Simulation summary

## TiB₂ (titanium diboride) (P6/mmm, #191), bound O–vacancy pair, with the vacancy on the B site,, O coordinated by 1 B
PBEsol on rescaled r²SCAN geometries results
remark: not checked against measurements
interstitial O–vacancy binding energy without zero-point correction (positive = attractive): 3.35 eV
vacancy trap binding energy for the oxygen interstitial (attraction positive, r2SCAN ZPVE included): 3.38 eV

## InGaZnO₄ (IGZO) (P2/m, #10), substitutional Sn on the Ga site next to substitutional Li on the Zn site, ordered-cation model, ground-state structure for each q
HSE results
remark: the pair may not be bound; the supercell may bias an open shell's anisotropy; not checked against measurements
minimum principal component of the elastic dipole tensor, charge state +2, Fermi level at the valence band maximum (positive for expansion): 7.1 eV
intermediate principal value of the elastic dipole tensor (positive = expansive) for charge state +2, Fermi level at the VBM: 10.6 eV
maximum principal elastic dipole, charge +2, EF − E_VBM = 0 (positive for expansion): 19.2 eV

## α-quartz silicon dioxide (P3₂21, #154), H at an interstitial site next to substitutional Al on the Si site, charge -1, spin 1/2, about C1 symmetry, nucleus: O with 2 Si at 1.61 to 1.62 Å, 2.45 Å from the atom with the most spin
HSE results
remark: this charge is never the stable one
Np↑ − Np↓ in the atom's PAW sphere: 0.014 electrons

## initially bare Cu(100), after adsorbing 3.9 Cl per nm², removal of one surface atom as CuCl(g), 1.01 nm² cell
r²SCAN+rVV10 results
remark: not checked against measurements; an upper bound
ΔE_rem (minimum over sites found, any ligands supplied by the surface): 4.59 eV

## wurtzite AlN (P63mc), interstitial O
DD-RSH-CAM results
remark: a lower state may be missing; this method missed its lab check on levels
no-phonon line energy for electron trapping by the defect in charge state +1: 4.57 eV
dFC (electron capture, initial charge state +1): 1.36 eV
mean phonon energy Eph for capture of an electron by the +1 charge state: 86 meV
lower limit on the Huang–Rhys factor for electron capture by a center of charge +1: 15.8
classical activation energy for non-radiative electron capture by a centre of charge +1: 1.89 eV
PL peak position for radiative electron capture by the +1 charge state: 3.21 eV

## SrTiO₃ perovskite, (110) film, 0% epitaxial strain, R3c structure, pseudocubic cell with a ≤ b
GGA-PBEsol results
remark: not checked against measurements; its symmetry isn't settled
a-axis lattice constant: 3.892 angstrom
unit-cell edge length b: 3.892 angstrom
unit-cell edge length c: 3.893 angstrom
formula-unit volume: 58.96 Å^3
average M–X–M angle between connected octahedra: 170.4 deg
maximum deviation from 90° of the angles between lattice vectors: 0.1 deg

## gaseous Si(NMe2), name: (dimethylamido)silicon
binary-encounter-Bethe (BEB) theory on Hartree-Fock orbitals with an ωB97M-V threshold results
remark: not checked against measurements
total electron impact ionisation cross-section at 8 eV: 0.560 Å²
total electron impact ionisation cross-section at 10 eV: 1.14 Å²
total electron impact ionisation cross-section at 12 eV: 1.99 Å²
total electron impact ionisation cross-section at 15 eV: 3.24 Å²
total electron impact ionisation cross-section at 20 eV: 5.63 Å²
total electron impact ionisation cross-section at 30 eV: 8.94 Å²

## the first intermediate in the aqueous cleavage of the Si-N bond of Si(NH2)3-NHBH2 (a cluster model of SiBN) by HF, 3 further explicit waters, etchant at 1 mol/L, associative path; at this point: adduct
B3LYP-D4/C-PCM results
d(Si–N) for the bond to the leaving group: 1.775 angstrom
d(Si–F) of the new bond: 1.721 angstrom
angle of the new bond relative to the bond to the leaving group: 90 deg

## bare W(100) surface, one impact of a neutral 15 eV He atom, normal incidence, impact parameters 1.46 and 1.59 Å to two top-layer W atoms, slab at 0 K, depth measured from the topmost host atom, positive inward
r²SCAN molecular dynamics results
remark: one trajectory, not a mean
slab kinetic energy at 0.5 fs: 0.00 eV
slab kinetic energy at 2.9 fs: 0.00 eV
slab kinetic energy at 5.4 fs: 0.00 eV
slab kinetic energy at 7.9 fs: 0.00 eV
slab kinetic energy at 10.5 fs: 0.01 eV
slab kinetic energy at 13.6 fs: 0.07 eV

## the reaction Hf(NH3)Cl4* → Hf(HCl)(NH2)Cl3* on Hf/N-terminated HfN(100)
r²SCAN+rVV10//rev-vdW-DF2 results
remark: the same calculation in rev-vdW-DF2 missed its lab check; the program warned about an electronic state
transition-state energy relative to the adsorbed reactant: 1.73 eV

## oxygen ad-atom on a single freestanding sheet of 2H-phase WTe₂
r²SCAN+rVV10 results
remark: the same atoms are lower as another defect; not checked against measurements
binding energy of the free neutral atom to the sheet (positive if bound): 2.76 eV

## ordered Hf₀.₅Zr₀.₅O₂ (Pc, #7), H at an interstitial site next to substitutional Ga on the Hf site, C1-symmetric defect in the -2 charge state, polar orthorhombic host with alternating hafnium and zirconium (001) planes
HSE06 at r²SCAN's lattice results
remark: the structure may be metastable in r2SCAN
hydrogen–zirconium bond distance in the defect center: 1.958 angstrom